We ran hybrid DFT (HSE06) on vanadium replacing silicon next to chlorine replacing carbon in 4H-SiC and found that its M_tot (q = +3) is 1 μB, its M_tot (q = +2) is 2 μB and its M_tot (q = -1) is 3 μB. We ran hybrid DFT (HSE06) on an yttrium–silicon defect pair (Y_Hf–Si_Hf) in ferroelectric orthorhombic HfO₂ (remark: the host may rearrange around Si_Hf–Y_Hf(+2); another spin is within 0.1 eV) and found that its M_tot (q = +2) is 3 μB.